Compound & Case & Functional & Mean Born effective charge of Ga (perpendicular to c) [e] & Mean Born effective charge of Ga (along c) [e] & Mean Born effective charge of Fe (perpendicular to c) [e] & Mean Born effective charge of Fe (along c) [e] & Mean Born effective charge of N (perpendicular to c) [e] & Mean Born effective charge of N (along c) [e] \\
\hline
wurtzite GaN with 4.17% Fe on the cation sublattice & no applied stress, one SQS realization with cell contents Ga$_{46}$Fe$_{2}$N$_{48}$ & r²SCAN+rVV10 & 2.65 & 2.78 & 2.24 & 2.46 & -2.63 & -2.77 \\